{"formula": "Cd6SeS5", "sg": "P-62m", "xc": "HSE06", "density [g/cm³]": 6.010, "⟨d_NN⟩ [angstrom]": 2.717, "a-axis lattice constant [angstrom]": 6.707, "unit-cell edge length c [angstrom]": 6.481, "average nearest-neighbor distance at the 6-coordinate Cd site [angstrom]": 2.761}
{"formula": "CuTiF6", "sg": "Fm-3m", "xc": "r²SCAN", "density [g/cm³]": 3.260, "⟨d_NN⟩ [angstrom]": 1.884, "a-axis lattice constant [angstrom]": 7.715, "average nearest-neighbor distance at the 6-coordinate Cu site [angstrom]": 1.988}
{"formula": "Mg4Hg3O7", "sg": "#139", "xc": "r²SCAN", "density [g/cm³]": 7.998, "⟨d_NN⟩ [angstrom]": 2.111, "a-axis lattice constant [angstrom]": 3.193, "unit-cell edge length c [angstrom]": 33.02, "average nearest-neighbor distance at the 6-coordinate Hg site [angstrom]": 2.432}
{"formula": "PbTiF6", "sg": "#225", "case": "[001] axis strained uniaxially by +1.5%", "xc": "r²SCAN", "density [g/cm³]": 3.745, "⟨d_NN⟩ [angstrom]": 1.946, "shortest bond length from F to its first coordination sphere [angstrom]": 1.873, "longest F–X distance (X = first-shell neighbor) [angstrom]": 1.879, "average transverse strain [%]": -0.142}
{"formula": "Cu2HgIn2SeS4", "sg": "#8", "xc": "r²SCAN", "density [g/cm³]": 5.567, "⟨d_NN⟩ [angstrom]": 2.371, "a-axis lattice constant [angstrom]": 20.86, "unit cell dimension b [angstrom]": 4.009, "unit-cell edge length c [angstrom]": 5.657, "lattice angle β of the conventional cell [°]": 105.5}
{"formula": "CdAl4As4Te", "sg": "R3m", "xc": "r²SCAN", "density [g/cm³]": 4.324, "⟨d_NN⟩ [angstrom]": 2.499, "a-axis lattice constant [angstrom]": 4.090, "unit-cell edge length c [angstrom]": 51.49, "average nearest-neighbor distance at the 4-coordinate Te site [angstrom]": 2.740}
{"formula": "NaLuTe2", "sg": "R-3m", "xc": "r²SCAN", "density [g/cm³]": 6.138, "⟨d_NN⟩ [angstrom]": 3.086, "a-axis lattice constant [angstrom]": 4.347, "unit-cell edge length c [angstrom]": 22.48, "average nearest-neighbor distance at the 6-coordinate Na site [angstrom]": 3.230}
{"formula": "Ag2ZnPbTe4", "sg": "#121", "xc": "r²SCAN", "density [g/cm³]": 6.279, "⟨d_NN⟩ [angstrom]": 2.721, "a-axis lattice constant [angstrom]": 6.379, "unit-cell edge length c [angstrom]": 12.98, "average nearest-neighbor distance at the 4-coordinate Zn site [angstrom]": 2.660}
{"formula": "Na2Bi2O2SSe", "sg": "#99", "xc": "r²SCAN+D3(BJ)", "density [g/cm³]": 6.705, "⟨d_NN⟩ [angstrom]": 2.523, "a-axis lattice constant [angstrom]": 4.017, "unit-cell edge length c [angstrom]": 9.314, "average nearest-neighbor distance at the 8-coordinate Na site [angstrom]": 2.790}
{"formula": "AuNi2In", "sg": "#119", "xc": "r²SCAN", "density [g/cm³]": 12.33, "⟨d_NN⟩ [angstrom]": 2.713, "a-axis lattice constant [angstrom]": 3.837, "unit-cell edge length c [angstrom]": 7.854, "average nearest-neighbor distance at the 12-coordinate Ni site [angstrom]": 2.734}
{"formula": "ZrTa3Si4Te4", "sg": "#107", "xc": "r²SCAN+D3(BJ)", "density [g/cm³]": 8.197, "⟨d_NN⟩ [angstrom]": 2.680, "a-axis lattice constant [angstrom]": 5.020, "unit-cell edge length c [angstrom]": 20.21, "average distance between Ta and its 8 nearest neighbours [angstrom]": 2.768, "average distance between Zr and its 8 nearest neighbours [angstrom]": 2.807}
{"formula": "LaTlSe2", "sg": "#166", "xc": "PBEsol", "density [g/cm³]": 6.756, "⟨d_NN⟩ [angstrom]": 3.066, "a-axis lattice constant [angstrom]": 4.352, "unit-cell edge length c [angstrom]": 22.54, "average nearest-neighbor distance at the 6-coordinate La site [angstrom]": 2.989}